First-principles data

Within PBEsol, LiTi6C5O2 in R-3m is found to have a resistivity at 300 K of a square wire 8 nm wide of 34.7 μΩ cm.

Mg2HgTe3 in I-4m2 was studied in HSE06, where its theoretical band gap equals 1.81 eV.

Within r2SCAN, the Sc7B8O3(0001) surface in P-6m2, #187 is found to have a work function of 4.35 eV.

Within r2SCAN+U, BaCr2VO6 in Cmcm is found to have a density of 4.64 g/cm³ and an energy above competing phases of 60 meV/atom.

Within r2SCAN, Mn2Fe2Al2Si5 in P-4c2, #116 is found to have a density of 5.22 g/cm³, an energy above competing phases of 92 meV/atom and a cohesive energy of 4.43 eV/atom.

Within r2SCAN, spinel CuCr2Te4 is found to have a volume of 25.1 Å³ per atom.

Mg2In4Se3S5 in Cm, #8 was studied in DD-r2SCANH with spin-orbit coupling, where its excess of the least direct gap over the band gap by DD-r2SCANH equals 0.00 eV.

Within r2SCAN, CsTa(BO3)2 in R-3m, #166 is found to have a density of 5.01 g/cm³, an energy above competing phases of 19 meV/atom and a cohesive energy of 6.58 eV/atom.

TiSBr in Pmmn, #59 was studied in r2SCAN+rVV10, for the best-conducting or the mean polarisation (remark: above a zero of ε1 at 0.83 eV that is too damped to count), where its energy of the lowest plasmon for the best-conducting or the mean polarisation equals 20.83 eV.

Cu2TiO3 in Pmmn, #59 was studied in r2SCAN+U, where its electronic permittivity equals 7.85.

Within r2SCAN, the (100) surface of Ti2GeO6 in Pnnm is found to have a surface energy of 0.89 J/m².

Within strained cells' stresses (r2SCAN), ZnAl2SnSb4 in I-42m, #121 (temperature: 600, bands: hse06, carriers: holes, doping: 19) is found to have a longitudinal modulus, as AMSET was given it of 91 GPa.

AgAlTe2 in P-4m2, #115 (carriers: holes) was studied in full matrix elements in PBEsol, on HSE06's bands, where its hole mobility from full matrix elements equals 330 cm²/(V s).

Within r2SCAN+rVV10, the TlGa2I3(012) surface in P21/m, #11 is found to have a surface energy of 0.23 J/m².

Li4Zn2P2S in P-3m1 was studied in r2SCAN+D4, where its magnetic moment equals 0.00 μB per atom.

Zn2GeSiAs4 in I-4 was studied in DD-r2SCANH with spin-orbit coupling, where its theoretical band gap equals 1.31 eV.

Within Boltzmann equation in PET-MAD, on a structure that the potential relaxed and DFT didn't, K2YHf2O2N3 in R-3m, #166 (temperature: 300) is found to have a mean lattice thermal conductivity at 300 K by the Boltzmann equation in a learned potential of 7.94 W/(m K), a lattice thermal conductivity in its best direction at 300 K by the Boltzmann equation in a learned potential of 10.87 W/(m K), a lattice thermal conductivity in its worst direction at 300 K by the Boltzmann equation in a learned potential of 2.06 W/(m K), a ratio of the best direction's lattice thermal conductivity to the worst's at 300 K by the Boltzmann equation in a learned potential of 5.27, a mean lattice thermal conductivity with one isotope of each element at 300 K by the Boltzmann equation in a learned potential of 8.02 W/(m K) and a mean width of the phonons, as a share of their frequency, at 300 K by the Boltzmann equation in a learned potential of 1.82 %.

Cs2NaAs3O9 in R3, #146 was studied in DD-r2SCANH with spin-orbit coupling, where its excess of the least direct gap over the band gap by DD-r2SCANH equals 0.19 eV.

Within r2SCAN, Cs4ZnGa2SnTe8 in P2 is found to have a lattice thermal conductivity in its best direction at 300 K by the Boltzmann equation in r2SCAN of 0.64 W/(m K).

Within r2SCAN, Ti2O2N in C2/c, #15 is found to have a volume of 10.4 Å³ per atom.

the U8NbMo2Tc(010) surface in Pmmm, #47 was studied in r2SCAN+rVV10, where its surface energy equals 2.59 J/m².

ZrTiRu2Rh2Al2 in P4mm, #99 was studied in HSE06, where its volume equals 14.5 Å³ per atom.

MgZn2O3 in Imm2, #44 was studied in a thermal average over PBEsol's bands (fitted to HSE06's), where its electrons' conductivity mass on HSE06's bands equals 0.305 mₑ.

Within r2SCAN+rVV10, BaB3N3F2 in P321 is found to have a volume of 12.9 Å³ per atom.

Within anisotropic Eliashberg theory in r2SCAN, MoTc4Si3 in Cmcm, #63 is found to have a superconducting temperature by anisotropic Eliashberg theory in r2SCAN, with any correction for spin-orbit coupling of 2.5 K.

Within r2SCAN+rVV10, the Ag3CuSi2Te6(100) surface in P1, #1 is found to have a surface energy of 0.40 J/m².

Within r2SCAN, the (211) surface of Sc2Cu2In in P4/mbm is found to have a surface energy of 1.44 J/m².

Within r2SCAN+rVV10, K2Mg3Te4 in C222, #21 is found to have a shear modulus of 8 GPa and a Young's modulus of 21 GPa.

Ca2SnO4 in Pbca, #61 (temperature: 300) was studied in Boltzmann equation in the hybrid HSE06, where its mean lattice thermal conductivity in HSE06 at 300 K equals 6.18 W/(m K), its lattice thermal conductivity in its worst direction at 300 K by the Boltzmann equation in HSE06 equals 5.91 W/(m K), its ratio of the best direction's lattice thermal conductivity to the worst's at 300 K by the Boltzmann equation in HSE06 equals 1.09, its mean width of the phonons, as a share of their frequency, in HSE06 at 300 K equals 1.9 % and its share of the lattice thermal conductivity that is tunnelling between modes at 300 K by the Boltzmann equation in HSE06 equals 9.42 %.

Within Boltzmann equation in PBEsol, zinc blende GaN in F-43m, #216 (temperature: 300, grain: 20) is found to have a mean lattice thermal conductivity at 300 K by the Boltzmann equation in PBEsol of 215.42 W/(m K), a lattice thermal conductivity in its worst direction at 300 K by the Boltzmann equation in PBEsol of 215.42 W/(m K), a ratio of the best direction's lattice thermal conductivity to the worst's at 300 K by the Boltzmann equation in PBEsol of 1.00, a mean width of the phonons, as a share of their frequency, at 300 K by the Boltzmann equation in PBEsol of 0.16 %, a share of the lattice thermal conductivity that is tunnelling between modes at 300 K by the Boltzmann equation in PBEsol of 0.56 % and a mean lattice thermal conductivity in grains of 20 nm at 300 K by the Boltzmann equation in PBEsol of 21.76 W/(m K). Measurements on GaN (phase not stated) find a thermal conductivity of 2.3 W/(cm K) (single crystal, 298 K, freestanding, 200 um thick, steady-state four-probe).

Within HSE06, BaCd4Se2S3 in P-4m2, #115 is found to have a theoretical least direct gap of 2.18 eV.

SrMn4Be10As10 in C2/m, #12 (temperature: 300) was studied in r2SCAN, where its share of the heat-carrying phonons' scattering that is by four-phonon collisions at 300 K by the Boltzmann equation in r2SCAN equals 16.7 % and its free path beyond which half of the heat is carried at 300 K by the Boltzmann equation in r2SCAN equals 17.5 nm.